{"formula": "NiLuB4", "sg": "No. 139", "xc": "r2SCAN meta-GGA", "volumetric mass density [g/cm^3]": 7.91, "decomposition energy (negative if stable) [meV per atom]": -10, "atomization energy per atom [eV/atom]": 6.22, "D(EF) [per eV per atom]": 0.26}
{"formula": "GaRu3Sc2", "sg": "No. 65", "xc": "r2SCAN meta-GGA", "volumetric mass density [g/cm^3]": 8.39, "decomposition energy (negative if stable) [meV per atom]": 17, "atomization energy per atom [eV/atom]": 5.48, "D(EF) [per eV per atom]": 0.79}
{"formula": "Pt9UEr2", "sg": "No. 123", "xc": "r2SCAN meta-GGA", "heat of formation [eV/atom]": -1.1}
{"formula": "(10-11)-oriented Ge3Te5 surface", "sg": "No. 164", "xc": "r2SCAN meta-GGA", "surface energy γ [J/m2]": 0.0}
{"formula": "(0001)-oriented Pt2Ir5 surface", "sg": "No. 166", "xc": "r2SCAN meta-GGA", "r2SCAN energy change on adsorption of H2 without dissociation [eV]": -0.16}
{"formula": "(31-1)-oriented Ru3Sr2O8 surface", "sg": "No. 12", "xc": "r2SCAN meta-GGA", "surface energy γ [J/m2]": 0.9}
{"formula": "W16NbTa15O87Te", "sg": "No. 160", "xc": "r2SCAN+rVV10", "calculated energy gap [eV]": 1.7}
{"formula": "ordered Ca2Sb0.5As0.5", "sg": "No. 107", "xc": "HSE06 hybrid DFT", "calculated energy gap [eV]": 0.6}
{"formula": "pyrite-type RuTe2", "xc": "r2SCAN+rVV10", "volumetric mass density [g/cm^3]": 8.96, "decomposition energy (negative if stable) [meV per atom]": -411, "atomization energy per atom [eV/atom]": 4.31, "measured": "density = 9.066 g/cm³ (pyrite)"}
{"formula": "(110)-oriented Nb4CS4 surface", "sg": "No. 140", "xc": "r2SCAN meta-GGA", "surface energy γ [J/m2]": 0.0}
{"formula": "Sc3VO", "sg": "P4/mmm", "xc": "r2SCAN meta-GGA", "largest site-resolved magnetic moment [μ_B]": 2.99, "μ_0M_s [T]": 0.00, "magnitude of the spin polarization at the Fermi level [%]": 0.00, "magnetic energy difference ΔE = E_other − EFM (lowest-energy other order) [meV per magnetic atom]": -189}
{"formula": "CsCu3Ge4Si3S12", "sg": "P-43n", "xc": "r2SCAN+rVV10", "shear modulus of elasticity [GPa]": 25, "modulus of elasticity [GPa]": 62}
{"formula": "ThSbF", "sg": "No. 109", "xc": "r2SCAN+rVV10", "compression modulus [GPa]": 102}
{"formula": "(10-10)-oriented dhcp La surface", "xc": "r2SCAN meta-GGA", "workfunction [eV]": 3.1, "measured": "La (P63/mmc): work function = 3.3 eV (thermal work function)"}
{"formula": "Sn2Ta2C", "sg": "No. 164", "xc": "r2SCAN meta-GGA", "average volume per atom [Å3/atom]": 19}
{"formula": "Ru2PtZn2Ga4", "sg": "I4/mmm", "xc": "r2SCAN meta-GGA", "compression modulus [GPa]": 169}
{"formula": "Pb2RbI4Br", "sg": "No. 140", "xc": "HSE06 hybrid DFT", "calculated minimum direct band gap [eV]": 3.15, "calculated band gap including spin-orbit coupling [eV]": 2.47}
{"formula": "Pd7BaClF15", "sg": "No. 146", "xc": "r2SCAN0", "magnetic moment [Bohr magnetons per atom]": 0.1}
{"formula": "(101)-oriented LaCaLiTeO6 surface", "sg": "No. 7", "xc": "r2SCAN meta-GGA", "surface energy γ [J/m2]": 1.0}
{"formula": "(010)-oriented IrNi3As4Se4 surface", "sg": "No. 1", "xc": "r2SCAN meta-GGA", "surface energy γ [J/m2]": 0.6}
{"formula": "VS3", "sg": "No. 11", "xc": "r2SCAN+rVV10", "average volume per atom [Å3/atom]": 18}
{"formula": "antifluorite Li2Te", "xc": "r2SCAN meta-GGA", "vertical energy spacing from the valence band edge to the next band below [eV]": 0.00}
{"formula": "Ta4SbSe", "sg": "No. 51", "xc": "r2SCAN meta-GGA", "average volume per atom [Å3/atom]": 21}
{"formula": "Be7Co4Ta3B", "sg": "No. 225", "xc": "r2SCAN meta-GGA", "average volume per atom [Å3/atom]": 10}